When GeMg4O5 (space group I4/mmm, No. 139) is calculated with MACE-MPA-0 (machine-learned potential), the lowest optical phonon at the zone centre (negative if imaginary) is -226.9 cm⁻¹.
When Co2NiPd (space group P4/nmm, No. 129) (lattice parameters set to Co2PtPd values) is calculated with HISS, the magnetic moment is 1.3 μB per atom.
When TiTaNb (space group P3m1, No. 156) is calculated with r2SCAN (remark: without LO-TO splitting), the highest zone-center phonon is 166 cm⁻¹.
When Mg2In3 (space group R-3m, No. 166) (biaxial ε∥ = -1.5%, (11-20) plane) is calculated with optB88-vdW, the density of states within about 0.2 eV of the Fermi level is 0.357 states/eV per atom.
We ran LDA on ordered W0.5Mo0.5S0.25Se1.75 (space group P3m1, No. 156) (+1.5% (0001) biaxial strain, out-of-plane dimension fixed) (remark: doubtful: the gap is so narrow that the bands may be inverted) and found that its hole mass (harmonic mean over directions) is 1.088 m_e.
When C4Cl4S3 (space group P-1, No. 2) is calculated with HISS+SOC, the electron effective mass is 1.35 electron masses.
When LiBSe2 (space group I-42d) (-1.5% uniaxial strain along [001]) is calculated with rSCAN, the volume is 18 Å³ per atom.
When CaGaAsO (space group P63mc) (+0.75% shear strain between [0001] and [1-100]) is calculated with LDA, the hole mass (harmonic mean over directions) is 0.194 m_e.
When TaIr (space group Pmma, No. 51) is calculated with HSE06, the calculated band gap is 0.0 eV.
When Ba2FeNbO6 (space group P4/mmm, No. 123) (P4/mmm chemical order, 67% hetero-pairs) is calculated with PET-OMat-S (machine-learned potential), the volume is 14 Å³ per atom.
We ran r2SCAN on UAu2 (space group Cmmm, No. 65) (biaxial ε∥ = +3%, (001) plane) and found that its magnetic moment is 0.0 μB per atom.
We ran PBEsol on Cs2LiCrF6 (space group P-3m1, No. 164) and found that its elastic constant C44 is 4.98 GPa, its Poisson's ratio (Hill average) is 0.325, its longitudinal speed of sound in a polycrystal is 3.090 km/s, its transverse speed of sound in a polycrystal is 1.573 km/s and its elastic Debye temperature is 205.4 K.